Relaxed structures from a DFT study of these cases:
- MoCl5 adsorbed on a full inhibitor layer of iodoethane (bound by EtI → C2H5* + I*; 1.7 per nm²) on bare TiN(100)
- the reaction MoCl5 → MoCl4* + Cl* at a full inhibitor layer of iodoethane (bound by EtI → C2H5* + I*; 1.7 per nm²) on bare TiN(100)
- MoCl5 adsorbed on a full inhibitor layer of iodoethane (bound by EtI → C2H5* + I*; 1.7 per nm²), less one molecule per cell, on bare TiN(100)
- the reaction MoCl5 → MoCl4* + Cl* at a full inhibitor layer of iodoethane (bound by EtI → C2H5* + I*; 1.7 per nm²), less one molecule per cell, on bare TiN(100)

They can include metastable forms and reference structures, such as a clean host or a free molecule. Learned potentials proposed many of the starting structures, and made any amorphous part.

A slab (C6Cl5H15I3MoN80Ti80, net moment 1 μB), relaxed in r2SCAN+rVV10 with the first 80 atoms held:
190
Lattice="13.3585 0 0 0 13.3585 0 0 0 22.5" pbc="T T F"
N 0 0 6
N 6.679 0 6
Ti 4.676 0.668 6
Ti 11.355 0.668 6
N 2.672 1.336 6
N 9.351 1.336 6
Ti 0.668 2.004 6
Ti 7.347 2.004 6
N 5.343 2.672 6
N 12.023 2.672 6
Ti 3.34 3.34 6
Ti 10.019 3.34 6
N 1.336 4.008 6
N 8.015 4.008 6
Ti 6.011 4.676 6
Ti 12.691 4.676 6
N 4.008 5.343 6
N 10.687 5.343 6
Ti 2.004 6.011 6
Ti 8.683 6.011 6
N 0 6.679 6
N 6.679 6.679 6
Ti 4.676 7.347 6
Ti 11.355 7.347 6
N 2.672 8.015 6
N 9.351 8.015 6
Ti 0.668 8.683 6
Ti 7.347 8.683 6
N 5.343 9.351 6
N 12.023 9.351 6
Ti 3.34 10.019 6
Ti 10.019 10.019 6
N 1.336 10.687 6
N 8.015 10.687 6
Ti 6.011 11.355 6
Ti 12.691 11.355 6
N 4.008 12.023 6
N 10.687 12.023 6
Ti 2.004 12.691 6
Ti 8.683 12.691 6
Ti 0 0 8.112
Ti 6.679 0 8.112
N 4.676 0.668 8.112
N 11.355 0.668 8.112
Ti 2.672 1.336 8.112
Ti 9.351 1.336 8.112
N 0.668 2.004 8.112
N 7.347 2.004 8.112
Ti 5.343 2.672 8.112
Ti 12.023 2.672 8.112
N 3.34 3.34 8.112
N 10.019 3.34 8.112
Ti 1.336 4.008 8.112
Ti 8.015 4.008 8.112
N 6.011 4.676 8.112
N 12.691 4.676 8.112
Ti 4.008 5.343 8.112
Ti 10.687 5.343 8.112
N 2.004 6.011 8.112
N 8.683 6.011 8.112
Ti 0 6.679 8.112
Ti 6.679 6.679 8.112
N 4.676 7.347 8.112
N 11.355 7.347 8.112
Ti 2.672 8.015 8.112
Ti 9.351 8.015 8.112
N 0.668 8.683 8.112
N 7.347 8.683 8.112
Ti 5.343 9.351 8.112
Ti 12.023 9.351 8.112
N 3.34 10.019 8.112
N 10.019 10.019 8.112
Ti 1.336 10.687 8.112
Ti 8.015 10.687 8.112
N 6.011 11.355 8.112
N 12.691 11.355 8.112
Ti 4.008 12.023 8.112
Ti 10.687 12.023 8.112
N 2.004 12.691 8.112
N 8.683 12.691 8.112
N 0.001 0.009 10.236
Ti 4.704 0.669 10.23
Ti 11.325 0.658 10.224
N 2.677 1.332 10.237
Ti 0.674 2.045 10.212
N 12.014 2.672 10.246
Ti 3.323 3.341 10.221
N 1.329 4.013 10.231
Ti 6.034 4.667 10.237
Ti 12.689 4.68 10.231
N 4.01 5.341 10.243
N 10.693 5.346 10.238
Ti 1.986 6.001 10.223
Ti 8.697 5.99 10.226
N 0 6.687 10.239
Ti 11.356 7.324 10.225
Ti 4.645 7.359 10.217
N 2.663 8.006 10.23
N 9.355 8.014 10.24
Ti 0.699 8.687 10.232
Ti 7.336 8.665 10.21
Ti 3.351 9.991 10.227
Ti 10.035 10.042 10.209
N 1.344 10.687 10.246
N 8.012 10.691 10.243
Ti 12.687 11.35 10.208
Ti 5.986 11.361 10.24
Ti 2.033 12.675 10.204
Ti 8.685 12.716 10.233
N 6.685 0.001 10.281
N 9.347 1.35 10.287
N 5.346 2.671 10.28
Ti 10.006 3.366 10.251
N 8.012 4.003 10.282
N 6.674 6.676 10.271
N 5.349 9.347 10.263
N 12.032 9.345 10.253
N 4.01 12.016 10.271
N 10.685 12.027 10.256
Ti 7.35 2.002 10.401
Ti 2.654 1.325 12.227
Ti 3.995 5.346 12.226
Ti 0.004 6.702 12.249
Ti 9.365 8.01 12.235
N 7.393 8.701 12.243
Ti 8.03 10.672 12.233
N 1.978 12.716 12.248
Ti 13.356 13.345 12.216
N 4.655 0.648 12.324
N 11.387 0.662 12.329
N 0.672 1.991 12.317
Ti 12.045 2.677 12.254
N 3.3 3.35 12.304
N 10.043 3.37 12.343
N 5.982 4.7 12.33
N 12.693 4.684 12.323
N 1.993 5.993 12.33
N 8.697 6.045 12.326
N 4.629 7.328 12.272
N 11.371 7.371 12.32
N 0.666 8.702 12.332
Ti 12.015 9.402 12.284
N 3.345 9.975 12.304
N 10.004 9.997 12.278
Ti 1.364 10.697 12.278
N 6.001 11.314 12.336
N 12.736 11.366 12.27
N 8.703 12.674 12.328
Ti 9.393 1.31 12.441
N 7.349 2.006 12.447
Ti 5.308 2.674 12.433
Ti 8.015 4.07 12.432
Ti 6.661 6.725 12.35
Ti 5.356 9.323 12.354
Ti 3.984 12.01 12.405
Ti 10.71 11.999 12.385
Ti 6.657 13.315 12.443
Ti 2.664 8.015 12.549
Ti 1.337 3.995 12.553
Ti 10.721 5.36 12.569
Mo 7.282 1.999 14.649
H 12.287 3.225 14.567
C 1.061 3.769 14.647
H 0.402 6.825 14.567
C 2.368 7.812 14.631
C 10.886 5.661 14.656
Cl 9.63 1.365 14.823
Cl 4.947 2.694 14.805
Cl 7.888 4.337 14.819
Cl 6.665 13.021 14.814
H 0.03 1.869 14.946
H 11.945 5.661 14.94
H 3.01 6.971 14.928
H 9.139 6.959 14.885
H 10.699 7.818 14.891
H 0.99 4.79 15.043
I 6.119 8.058 14.976
I 11.147 11.192 15.049
I 3.076 11.787 15.048
C 13.221 2.939 15.092
H 1.987 3.346 15.059
H 10.453 4.745 15.077
C 0.948 7.613 15.128
H 0.356 8.528 15.056
H 2.81 8.71 15.082
C 10.188 6.899 15.201
H 12.967 3.075 16.149
H 0.899 7.271 16.168
H 10.162 6.924 16.296
Cl 7.276 2.004 16.99

A slab (C6Cl5H15I3MoN80Ti80, net moment 1.1 μB), relaxed in r2SCAN+rVV10 with the first 80 atoms held:
190
Lattice="13.3585 0 0 0 13.3585 0 0 0 22.5" pbc="T T F"
N 0 0 6
N 6.679 0 6
Ti 4.676 0.668 6
Ti 11.355 0.668 6
N 2.672 1.336 6
N 9.351 1.336 6
Ti 0.668 2.004 6
Ti 7.347 2.004 6
N 5.343 2.672 6
N 12.023 2.672 6
Ti 3.34 3.34 6
Ti 10.019 3.34 6
N 1.336 4.008 6
N 8.015 4.008 6
Ti 6.011 4.676 6
Ti 12.691 4.676 6
N 4.008 5.343 6
N 10.687 5.343 6
Ti 2.004 6.011 6
Ti 8.683 6.011 6
N 0 6.679 6
N 6.679 6.679 6
Ti 4.676 7.347 6
Ti 11.355 7.347 6
N 2.672 8.015 6
N 9.351 8.015 6
Ti 0.668 8.683 6
Ti 7.347 8.683 6
N 5.343 9.351 6
N 12.023 9.351 6
Ti 3.34 10.019 6
Ti 10.019 10.019 6
N 1.336 10.687 6
N 8.015 10.687 6
Ti 6.011 11.355 6
Ti 12.691 11.355 6
N 4.008 12.023 6
N 10.687 12.023 6
Ti 2.004 12.691 6
Ti 8.683 12.691 6
Ti 0 0 8.112
Ti 6.679 0 8.112
N 4.676 0.668 8.112
N 11.355 0.668 8.112
Ti 2.672 1.336 8.112
Ti 9.351 1.336 8.112
N 0.668 2.004 8.112
N 7.347 2.004 8.112
Ti 5.343 2.672 8.112
Ti 12.023 2.672 8.112
N 3.34 3.34 8.112
N 10.019 3.34 8.112
Ti 1.336 4.008 8.112
Ti 8.015 4.008 8.112
N 6.011 4.676 8.112
N 12.691 4.676 8.112
Ti 4.008 5.343 8.112
Ti 10.687 5.343 8.112
N 2.004 6.011 8.112
N 8.683 6.011 8.112
Ti 0 6.679 8.112
Ti 6.679 6.679 8.112
N 4.676 7.347 8.112
N 11.355 7.347 8.112
Ti 2.672 8.015 8.112
Ti 9.351 8.015 8.112
N 0.668 8.683 8.112
N 7.347 8.683 8.112
Ti 5.343 9.351 8.112
Ti 12.023 9.351 8.112
N 3.34 10.019 8.112
N 10.019 10.019 8.112
Ti 1.336 10.687 8.112
Ti 8.015 10.687 8.112
N 6.011 11.355 8.112
N 12.691 11.355 8.112
Ti 4.008 12.023 8.112
Ti 10.687 12.023 8.112
N 2.004 12.691 8.112
N 8.683 12.691 8.112
N 13.357 0.008 10.246
Ti 4.71 0.688 10.221
Ti 11.334 0.652 10.234
N 2.675 1.331 10.234
Ti 0.67 2.041 10.215
Ti 3.318 3.349 10.215
Ti 10.009 3.359 10.248
N 1.327 4.014 10.232
Ti 6.025 4.645 10.226
Ti 12.688 4.676 10.235
N 4.011 5.35 10.242
N 10.696 5.343 10.242
Ti 1.989 6.006 10.226
Ti 8.712 5.986 10.216
N 0.003 6.689 10.241
N 6.674 6.674 10.248
Ti 11.358 7.322 10.22
Ti 4.643 7.379 10.22
N 2.666 8.005 10.247
N 9.353 8.014 10.241
Ti 0.712 8.702 10.235
Ti 7.333 8.681 10.217
N 12.031 9.343 10.249
Ti 3.341 9.987 10.225
Ti 10.025 10.042 10.213
N 8.015 10.69 10.247
Ti 6.005 11.344 10.228
Ti 12.692 11.35 10.209
Ti 2.004 12.664 10.206
Ti 8.68 12.71 10.235
N 6.684 0 10.274
N 9.351 1.345 10.285
N 5.345 2.672 10.27
N 12.015 2.668 10.25
N 8.014 4.002 10.274
N 5.344 9.351 10.262
N 1.341 10.687 10.259
N 4.009 12.021 10.252
N 10.684 12.025 10.265
Ti 7.353 2.004 10.387
Ti 2.658 1.336 12.216
Ti 3.994 5.345 12.225
Ti 6.669 6.701 12.234
Ti 9.367 8.006 12.246
Ti 0.006 13.337 12.244
N 4.65 0.653 12.318
N 11.382 0.656 12.343
N 0.673 1.986 12.313
Ti 12.041 2.676 12.263
N 3.298 3.354 12.296
N 10.039 3.37 12.347
N 5.983 4.696 12.312
N 12.691 4.687 12.334
N 1.998 5.987 12.321
N 8.69 6.033 12.301
Ti 0.009 6.698 12.252
N 4.67 7.335 12.338
N 11.376 7.371 12.302
N 0.668 8.702 12.337
N 7.374 8.665 12.297
Ti 12.015 9.382 12.253
N 3.348 10.008 12.337
N 10.007 9.985 12.275
Ti 8.022 10.661 12.253
N 6.003 11.337 12.283
N 12.708 11.353 12.273
Ti 3.993 12.017 12.254
N 2.018 12.724 12.256
N 8.693 12.675 12.328
Ti 9.392 1.308 12.435
N 7.345 2.006 12.437
Ti 5.305 2.674 12.424
Ti 8.015 4.058 12.419
Ti 5.359 9.349 12.445
Ti 1.341 10.699 12.413
Ti 10.695 11.996 12.423
Ti 6.658 13.325 12.433
Ti 1.336 3.993 12.545
Ti 10.708 5.361 12.542
Ti 2.679 8.019 12.547
H 0.446 6.643 14.491
H 10.239 7.959 14.549
Mo 7.228 2.014 14.64
H 12.245 3.341 14.572
C 1.054 3.711 14.637
C 10.735 5.824 14.623
C 2.367 7.701 14.621
Cl 9.575 1.398 14.823
Cl 4.898 2.712 14.794
Cl 7.837 4.355 14.81
Cl 6.572 13.041 14.802
H 13.241 1.884 14.871
H 11.783 5.964 14.914
H 3.03 6.876 14.914
H 8.84 6.886 14.867
H 1.948 3.203 15.022
C 9.909 7.029 15.05
H 0.33 8.347 15.009
C 13.159 2.957 15.066
H 1.067 4.717 15.072
H 10.386 4.916 15.129
C 0.944 7.447 15.076
H 2.763 8.605 15.099
I 5.766 9.323 15.128
I 10.827 11.317 15.085
I 1.506 11.362 15.086
H 12.932 3.057 16.132
H 0.875 7.08 16.107
H 10.001 7.268 16.115
Cl 7.218 2.015 16.982

A slab (C6H15I3N80Ti80), relaxed in r2SCAN+rVV10 with the first 80 atoms held:
184
Lattice="13.3585 0 0 0 13.3585 0 0 0 25" pbc="T T F"
N 0 0 6
N 6.679 0 6
Ti 4.676 0.668 6
Ti 11.355 0.668 6
N 2.672 1.336 6
N 9.351 1.336 6
Ti 0.668 2.004 6
Ti 7.347 2.004 6
N 5.343 2.672 6
N 12.023 2.672 6
Ti 3.34 3.34 6
Ti 10.019 3.34 6
N 1.336 4.008 6
N 8.015 4.008 6
Ti 6.011 4.676 6
Ti 12.691 4.676 6
N 4.008 5.343 6
N 10.687 5.343 6
Ti 2.004 6.011 6
Ti 8.683 6.011 6
N 0 6.679 6
N 6.679 6.679 6
Ti 4.676 7.347 6
Ti 11.355 7.347 6
N 2.672 8.015 6
N 9.351 8.015 6
Ti 0.668 8.683 6
Ti 7.347 8.683 6
N 5.343 9.351 6
N 12.023 9.351 6
Ti 3.34 10.019 6
Ti 10.019 10.019 6
N 1.336 10.687 6
N 8.015 10.687 6
Ti 6.011 11.355 6
Ti 12.691 11.355 6
N 4.008 12.023 6
N 10.687 12.023 6
Ti 2.004 12.691 6
Ti 8.683 12.691 6
Ti 0 0 8.112
Ti 6.679 0 8.112
N 4.676 0.668 8.112
N 11.355 0.668 8.112
Ti 2.672 1.336 8.112
Ti 9.351 1.336 8.112
N 0.668 2.004 8.112
N 7.347 2.004 8.112
Ti 5.343 2.672 8.112
Ti 12.023 2.672 8.112
N 3.34 3.34 8.112
N 10.019 3.34 8.112
Ti 1.336 4.008 8.112
Ti 8.015 4.008 8.112
N 6.011 4.676 8.112
N 12.691 4.676 8.112
Ti 4.008 5.343 8.112
Ti 10.687 5.343 8.112
N 2.004 6.011 8.112
N 8.683 6.011 8.112
Ti 0 6.679 8.112
Ti 6.679 6.679 8.112
N 4.676 7.347 8.112
N 11.355 7.347 8.112
Ti 2.672 8.015 8.112
Ti 9.351 8.015 8.112
N 0.668 8.683 8.112
N 7.347 8.683 8.112
Ti 5.343 9.351 8.112
Ti 12.023 9.351 8.112
N 3.34 10.019 8.112
N 10.019 10.019 8.112
Ti 1.336 10.687 8.112
Ti 8.015 10.687 8.112
N 6.011 11.355 8.112
N 12.691 11.355 8.112
Ti 4.008 12.023 8.112
Ti 10.687 12.023 8.112
N 2.004 12.691 8.112
N 8.683 12.691 8.112
N 0.002 0.006 10.25
Ti 11.35 0.646 10.232
Ti 4.676 0.675 10.225
N 2.669 1.332 10.237
N 9.358 1.343 10.247
Ti 0.675 2.037 10.223
Ti 7.356 2.004 10.223
N 5.34 2.676 10.239
Ti 3.313 3.351 10.217
Ti 10.04 3.376 10.234
N 1.33 4.012 10.243
N 8.019 4.008 10.241
Ti 6.011 4.677 10.228
Ti 12.697 4.677 10.239
N 10.697 5.344 10.245
N 4.008 5.352 10.246
Ti 1.997 6.002 10.236
Ti 8.714 6.001 10.221
N 0.005 6.688 10.246
Ti 11.352 7.311 10.226
Ti 4.641 7.385 10.227
N 9.354 8.018 10.244
Ti 0.715 8.7 10.236
Ti 7.337 8.68 10.222
Ti 3.338 9.997 10.235
Ti 10.02 10.038 10.23
N 8.012 10.682 10.248
Ti 6.002 11.33 10.228
Ti 12.681 11.356 10.219
Ti 1.995 12.664 10.215
Ti 8.696 12.678 10.217
N 6.681 13.352 10.24
N 12.024 2.666 10.252
N 6.675 6.679 10.25
N 2.667 8.007 10.255
N 12.029 9.342 10.251
N 5.342 9.35 10.269
N 1.336 10.688 10.266
N 4.007 12.018 10.252
N 10.688 12.021 10.26
Ti 6.678 0.004 12.231
Ti 2.676 1.335 12.225
Ti 9.353 1.321 12.247
Ti 5.353 2.666 12.232
Ti 8.016 4.008 12.237
Ti 4.008 5.338 12.235
Ti 6.673 6.685 12.24
Ti 12.016 9.374 12.238
N 11.362 0.68 12.343
N 0.676 1.985 12.317
Ti 12.028 2.674 12.266
N 12.688 4.684 12.346
N 2.001 5.982 12.32
N 8.671 6.007 12.33
Ti 0.003 6.685 12.259
N 11.371 7.36 12.333
Ti 9.359 8.005 12.252
N 0.662 8.699 12.333
N 7.372 8.666 12.301
N 10.017 10.002 12.342
Ti 8.016 10.681 12.264
N 6.015 11.376 12.324
N 12.676 11.355 12.3
Ti 4.011 12.029 12.255
N 2.021 12.72 12.276
N 8.66 12.698 12.309
Ti 13.354 13.339 12.258
N 4.677 0.671 12.384
N 7.351 2.002 12.382
N 3.346 3.339 12.366
N 10.021 3.339 12.377
N 6.013 4.675 12.384
N 4.672 7.336 12.353
Ti 5.359 9.354 12.428
N 3.341 10.016 12.351
Ti 1.338 10.703 12.414
Ti 10.677 12.028 12.43
Ti 1.345 3.985 12.537
Ti 10.68 5.349 12.531
Ti 2.676 8.022 12.546
H 0.428 6.601 14.488
H 12.272 3.38 14.598
C 1.082 3.707 14.648
C 10.536 5.679 14.649
C 2.336 7.694 14.624
H 10.127 7.834 14.603
H 13.238 1.899 14.874
H 8.689 6.821 14.898
H 3.005 6.875 14.923
H 1.967 3.181 15.03
H 11.574 5.733 15.006
H 0.288 8.314 14.981
C 13.178 2.971 15.084
H 1.114 4.71 15.089
H 10.105 4.778 15.106
C 9.761 6.912 15.095
C 0.911 7.421 15.065
H 2.715 8.601 15.11
I 1.303 11.329 15.113
I 5.776 9.408 15.151
I 10.459 12.106 15.155
H 0.834 7.069 16.1
H 12.966 3.061 16.156
H 9.859 7.132 16.164

A slab (C6H15I3N80Ti80), relaxed in r2SCAN+rVV10 with the first 80 atoms held:
184
Lattice="13.3585 0 0 0 13.3585 0 0 0 25" pbc="T T F"
N 0 0 6
N 6.679 0 6
Ti 4.676 0.668 6
Ti 11.355 0.668 6
N 2.672 1.336 6
N 9.351 1.336 6
Ti 0.668 2.004 6
Ti 7.347 2.004 6
N 5.343 2.672 6
N 12.023 2.672 6
Ti 3.34 3.34 6
Ti 10.019 3.34 6
N 1.336 4.008 6
N 8.015 4.008 6
Ti 6.011 4.676 6
Ti 12.691 4.676 6
N 4.008 5.343 6
N 10.687 5.343 6
Ti 2.004 6.011 6
Ti 8.683 6.011 6
N 0 6.679 6
N 6.679 6.679 6
Ti 4.676 7.347 6
Ti 11.355 7.347 6
N 2.672 8.015 6
N 9.351 8.015 6
Ti 0.668 8.683 6
Ti 7.347 8.683 6
N 5.343 9.351 6
N 12.023 9.351 6
Ti 3.34 10.019 6
Ti 10.019 10.019 6
N 1.336 10.687 6
N 8.015 10.687 6
Ti 6.011 11.355 6
Ti 12.691 11.355 6
N 4.008 12.023 6
N 10.687 12.023 6
Ti 2.004 12.691 6
Ti 8.683 12.691 6
Ti 0 0 8.112
Ti 6.679 0 8.112
N 4.676 0.668 8.112
N 11.355 0.668 8.112
Ti 2.672 1.336 8.112
Ti 9.351 1.336 8.112
N 0.668 2.004 8.112
N 7.347 2.004 8.112
Ti 5.343 2.672 8.112
Ti 12.023 2.672 8.112
N 3.34 3.34 8.112
N 10.019 3.34 8.112
Ti 1.336 4.008 8.112
Ti 8.015 4.008 8.112
N 6.011 4.676 8.112
N 12.691 4.676 8.112
Ti 4.008 5.343 8.112
Ti 10.687 5.343 8.112
N 2.004 6.011 8.112
N 8.683 6.011 8.112
Ti 0 6.679 8.112
Ti 6.679 6.679 8.112
N 4.676 7.347 8.112
N 11.355 7.347 8.112
Ti 2.672 8.015 8.112
Ti 9.351 8.015 8.112
N 0.668 8.683 8.112
N 7.347 8.683 8.112
Ti 5.343 9.351 8.112
Ti 12.023 9.351 8.112
N 3.34 10.019 8.112
N 10.019 10.019 8.112
Ti 1.336 10.687 8.112
Ti 8.015 10.687 8.112
N 6.011 11.355 8.112
N 12.691 11.355 8.112
Ti 4.008 12.023 8.112
Ti 10.687 12.023 8.112
N 2.004 12.691 8.112
N 8.683 12.691 8.112
N 6.681 0 10.246
Ti 11.34 0.644 10.225
Ti 4.659 0.654 10.218
N 2.668 1.335 10.248
N 9.353 1.346 10.249
Ti 0.681 2.032 10.225
Ti 7.351 1.999 10.231
N 5.339 2.678 10.245
N 12.022 2.668 10.244
Ti 3.309 3.348 10.226
Ti 10.029 3.379 10.228
N 1.335 4.013 10.243
N 8.015 4.005 10.248
Ti 6.026 4.711 10.224
Ti 12.704 4.679 10.231
N 4.007 5.344 10.249
N 10.694 5.342 10.242
Ti 1.997 6.007 10.24
Ti 8.691 6.002 10.226
N -0.001 6.681 10.247
Ti 11.341 7.309 10.228
Ti 4.649 7.357 10.229
N 2.67 8.012 10.242
N 9.351 8.019 10.245
Ti 7.337 8.649 10.23
Ti 0.702 8.669 10.228
N 12.028 9.339 10.248
N 5.344 9.352 10.25
Ti 3.337 10.01 10.232
Ti 10.027 10.043 10.219
N 1.332 10.686 10.25
N 8.007 10.679 10.246
Ti 5.989 11.366 10.225
Ti 12.675 11.359 10.223
Ti 2.026 12.681 10.243
Ti 8.703 12.683 10.224
N 0.006 0.004 10.251
N 6.675 6.682 10.27
N 4.005 12.017 10.266
N 10.688 12.022 10.257
Ti 9.346 1.323 12.248
Ti 5.354 2.671 12.226
Ti 12.024 2.672 12.23
Ti 8.011 4.011 12.25
Ti 4.015 5.347 12.246
Ti 9.342 8.011 12.239
Ti 12.011 9.37 12.235
Ti 8.027 10.691 12.239
Ti 13.347 13.342 12.244
N 4.678 0.691 12.315
N 11.357 0.684 12.334
Ti 2.668 1.333 12.266
N 0.654 1.996 12.335
N 3.352 3.345 12.335
N 6.005 4.66 12.33
N 12.701 4.666 12.328
N 8.697 6.007 12.33
Ti 13.35 6.679 12.259
N 4.659 7.353 12.337
N 11.349 7.36 12.332
N 0.651 8.677 12.327
N 7.351 8.696 12.345
Ti 5.348 9.355 12.253
N 3.342 10.018 12.324
N 10.013 10.004 12.332
Ti 1.341 10.681 12.264
N 6.032 11.346 12.311
N 12.704 11.345 12.329
N 8.668 12.694 12.337
Ti 6.666 13.356 12.251
N 7.345 2.004 12.385
N 10.019 3.337 12.373
N 2.003 6.009 12.366
Ti 6.676 6.683 12.431
Ti 4.013 12.034 12.427
Ti 10.689 12.023 12.418
N 1.993 12.692 12.367
Ti 1.347 3.996 12.539
Ti 10.682 5.346 12.536
Ti 2.668 8.017 12.553
H 1.944 1.561 14.629
C 11 5.462 14.645
H 13.097 6.116 14.589
H 1.779 10.37 14.61
C 1.448 3.699 14.655
C 2.517 8.304 14.652
H 3.328 2.633 14.95
H 0.405 3.615 14.991
H 11.155 4.427 14.98
H 11.924 7.406 14.973
H 3.547 8.509 14.974
H 0.531 9.148 14.977
C 2.257 2.498 15.126
H 1.841 4.621 15.105
H 10.053 5.793 15.092
C 12.147 6.346 15.116
H 2.236 7.344 15.105
C 1.582 9.407 15.124
I 6.664 6.608 15.172
I 10.756 12.013 15.167
I 4.359 12.149 15.158
H 2.143 2.281 16.194
H 12.397 6.211 16.174
H 1.712 9.66 16.182

A slab (C6Cl5H15I3MoN80Ti80, net moment 0.9 μB), relaxed in r2SCAN+rVV10 with the first 80 atoms held:
190
Lattice="13.3585 0 0 0 13.3585 0 0 0 22.5" pbc="T T F"
N 0 0 6
N 6.679 0 6
Ti 4.676 0.668 6
Ti 11.355 0.668 6
N 2.672 1.336 6
N 9.351 1.336 6
Ti 0.668 2.004 6
Ti 7.347 2.004 6
N 5.343 2.672 6
N 12.023 2.672 6
Ti 3.34 3.34 6
Ti 10.019 3.34 6
N 1.336 4.008 6
N 8.015 4.008 6
Ti 6.011 4.676 6
Ti 12.691 4.676 6
N 4.008 5.343 6
N 10.687 5.343 6
Ti 2.004 6.011 6
Ti 8.683 6.011 6
N 0 6.679 6
N 6.679 6.679 6
Ti 4.676 7.347 6
Ti 11.355 7.347 6
N 2.672 8.015 6
N 9.351 8.015 6
Ti 0.668 8.683 6
Ti 7.347 8.683 6
N 5.343 9.351 6
N 12.023 9.351 6
Ti 3.34 10.019 6
Ti 10.019 10.019 6
N 1.336 10.687 6
N 8.015 10.687 6
Ti 6.011 11.355 6
Ti 12.691 11.355 6
N 4.008 12.023 6
N 10.687 12.023 6
Ti 2.004 12.691 6
Ti 8.683 12.691 6
Ti 0 0 8.112
Ti 6.679 0 8.112
N 4.676 0.668 8.112
N 11.355 0.668 8.112
Ti 2.672 1.336 8.112
Ti 9.351 1.336 8.112
N 0.668 2.004 8.112
N 7.347 2.004 8.112
Ti 5.343 2.672 8.112
Ti 12.023 2.672 8.112
N 3.34 3.34 8.112
N 10.019 3.34 8.112
Ti 1.336 4.008 8.112
Ti 8.015 4.008 8.112
N 6.011 4.676 8.112
N 12.691 4.676 8.112
Ti 4.008 5.343 8.112
Ti 10.687 5.343 8.112
N 2.004 6.011 8.112
N 8.683 6.011 8.112
Ti 0 6.679 8.112
Ti 6.679 6.679 8.112
N 4.676 7.347 8.112
N 11.355 7.347 8.112
Ti 2.672 8.015 8.112
Ti 9.351 8.015 8.112
N 0.668 8.683 8.112
N 7.347 8.683 8.112
Ti 5.343 9.351 8.112
Ti 12.023 9.351 8.112
N 3.34 10.019 8.112
N 10.019 10.019 8.112
Ti 1.336 10.687 8.112
Ti 8.015 10.687 8.112
N 6.011 11.355 8.112
N 12.691 11.355 8.112
Ti 4.008 12.023 8.112
Ti 10.687 12.023 8.112
N 2.004 12.691 8.112
N 8.683 12.691 8.112
N 0 0.012 10.238
Ti 4.697 0.671 10.23
Ti 11.336 0.68 10.227
N 2.667 1.336 10.239
Ti 0.648 2.055 10.211
Ti 3.322 3.339 10.212
N 1.331 4.016 10.232
Ti 6.032 4.666 10.237
Ti 12.681 4.663 10.233
N 4.011 5.344 10.238
Ti 1.986 6.005 10.22
Ti 8.704 5.992 10.227
N 0.001 6.683 10.247
Ti 11.363 7.331 10.228
Ti 4.647 7.362 10.211
N 2.663 8.006 10.232
N 9.358 8.012 10.234
Ti 0.697 8.698 10.24
Ti 7.34 8.664 10.207
Ti 3.342 9.991 10.226
Ti 10.037 10.03 10.211
N 8.011 10.688 10.24
Ti 12.689 11.348 10.212
Ti 5.979 11.356 10.235
Ti 2.027 12.681 10.212
Ti 8.68 12.708 10.231
N 9.348 1.342 10.286
N 5.345 2.671 10.271
N 12.015 2.675 10.271
Ti 10.025 3.351 10.26
N 8.02 4.003 10.281
N 10.695 5.347 10.251
N 6.677 6.675 10.261
N 5.347 9.347 10.261
N 12.035 9.347 10.255
N 1.344 10.691 10.253
N 4.003 12.017 10.271
N 10.686 12.028 10.259
N 6.678 13.355 10.278
Ti 7.345 1.998 10.378
Ti 2.646 1.332 12.242
Ti 4.006 5.348 12.219
Ti 9.37 8.008 12.246
N 7.391 8.69 12.243
Ti 8.022 10.663 12.229
N 1.973 12.734 12.249
Ti 13.347 13.356 12.22
N 11.372 0.647 12.322
N 4.638 0.651 12.332
N 0.67 2.009 12.297
N 3.327 3.348 12.265
N 10.031 3.363 12.337
N 5.994 4.7 12.345
N 12.706 4.697 12.348
N 2.002 5.992 12.305
N 8.687 6.038 12.33
Ti 0.009 6.708 12.258
Ti 6.658 6.732 12.314
N 4.639 7.325 12.277
N 11.382 7.381 12.306
N 0.671 8.706 12.348
Ti 12.017 9.405 12.312
N 3.348 9.969 12.291
N 9.998 9.996 12.268
Ti 1.363 10.706 12.318
N 5.993 11.306 12.33
N 12.737 11.374 12.265
N 8.685 12.653 12.326
Ti 9.405 1.269 12.419
N 7.352 2.003 12.373
Ti 5.295 2.682 12.419
Ti 8.026 4.1 12.403
Ti 5.352 9.331 12.366
Ti 3.967 12.011 12.381
Ti 10.706 11.975 12.365
Ti 6.631 13.299 12.446
Ti 12.043 2.689 12.491
Ti 1.359 4.013 12.543
Ti 2.67 8.01 12.54
Ti 10.72 5.369 12.562
Mo 7.24 1.887 14.392
H 2.721 1.769 14.464
H 0.575 6.434 14.501
H 10.097 7.974 14.492
C 1.749 3.749 14.615
C 10.744 5.881 14.621
C 2.359 7.696 14.612
Cl 12.064 2.675 14.767
Cl 9.419 1.059 14.853
Cl 5.073 2.767 14.857
Cl 8.002 4.134 14.85
H 2.622 4.363 14.874
H 11.791 6.06 14.888
H 8.803 6.819 14.933
H 3.09 6.937 14.919
H 0.253 8.141 14.943
Cl 6.475 13.033 14.861
H 1.028 1.738 15.01
C 9.865 7.041 15.046
I 6.02 8.349 14.999
I 11.261 10.936 15.016
I 2.812 11.611 15.006
C 1.954 2.308 15.056
H 0.886 4.176 15.138
H 10.452 4.955 15.124
C 0.96 7.316 15.055
H 2.676 8.637 15.08
H 2.346 2.218 16.075
H 0.907 6.988 16.1
H 10.012 7.344 16.089
